Computed values

vapor-phase SiH2 insertion into a bond of Ti(CH3)Cl3 producing Ti(SiH2CH3)Cl3 | CCSD(T)//ωB97X-D3(BJ) (remark: the same calculation in ωB97M-V missed its lab check on transition metals' reaction enthalpies) | heat of reaction ΔH at 298 K -224.5 kJ/mol
gas-phase reaction CH3CH2CHCH2 → CH3CHCHCH2 + H | r²SCAN+rVV10//PBE0-D3(BJ) (remark: not checked against measurements) | ΔH_rxn at 298 K 321.5 kJ/mol
gas-phase oxidative addition Mo(CH2CHCH2)Cp(CO) + H2 → MoH2(CH2CHCH2)Cp(CO) | PW6B95-D3(BJ)//ωB97X-D3(BJ) (remark: the same calculation in ωB97M-V missed its lab check on transition metals' reaction enthalpies) | heat of reaction ΔH at 298 K -85.3 kJ/mol
gas-phase reaction Al(CH3CH(CH2)CH3)2(Me-amd) → Al(CH3CH(CH2)CH3)2 + Me-amd, Me-amd: N,N'-dimethylacetamidinate | CCSD(T)//PBE0-D3(BJ) (remark: not checked against measurements; the program warned about an electronic state) | ΔH_rxn at 298 K 521.5 kJ/mol
gas-phase reaction RuCpEt(CO)2 + H2O → RuCp(OH)(CO)2 + C2H6 | CCSD(T)//PBE0-D3(BJ) (remark: not checked against measurements) | heat of reaction at 298 K (ΔH, negative if exothermic) 32.8 kJ/mol
the gas-phase reaction Hf(vinyl)4 → HfH(vinyl)3 + C2H2 | r²SCAN-D4//PBE0-D3(BJ) (remark: not checked against measurements) | heat of reaction at 298 K (ΔH, negative if exothermic) 195.4 kJ/mol
gas-phase reaction Ir(CH2CHCHCH2)Cp → Ir(CH2CHCHCH)Cp + H | r²SCAN-D4//PBE0-D3(BJ) (remark: not checked against measurements) | ΔH_rxn at 298 K 393.1 kJ/mol
gas-phase reaction SiH3(NMe2) + H2O → SiH3(OH) + HNMe2 | ωB97M-V//PBE0-D3(BJ) (remark: not checked against measurements) | heat of reaction at 298 K (ΔH, negative if exothermic) -34.4 kJ/mol | reaction Gibbs free energy at 298 K and 1 bar -39 kJ/mol | reaction Gibbs free energy at 500 K and 1 bar -41 kJ/mol | reaction Gibbs free energy at 700 K and 1 bar -44 kJ/mol
the gas-phase reaction AlMe2(OiPr) → AlHMe2 + Me2CO | CCSD(T)//PBE0-D3(BJ) (remark: not checked against measurements) | heat of reaction at 298 K (ΔH, negative if exothermic) 193.6 kJ/mol
gas-phase reaction Al(OiPr)3 + HF → AlF(OiPr)2 + iPrOH | ωB97M(2)//PBE0-D3(BJ) (remark: not checked against measurements) | heat of reaction at 298 K (ΔH, negative if exothermic) -42.6 kJ/mol
gas-phase reaction Ta(CH3O)5 → Ta(CH3O)3(HCHO) + CH3OH | rev-vdW-DF2//PBE0-D3(BJ) (remark: not checked against measurements) | ΔH_rxn at 298 K 180.5 kJ/mol
gas-phase reaction Ti(C5Me5)(OMe)3 + NH3 → Ti(C5Me5)(NH2)(OMe)2 + MeOH | PBE0-D3(BJ) (remark: not checked against measurements) | heat of reaction at 298 K (ΔH, negative if exothermic) 61.7 kJ/mol | ΔrS(298 K, 1 bar) 17 J/(mol K)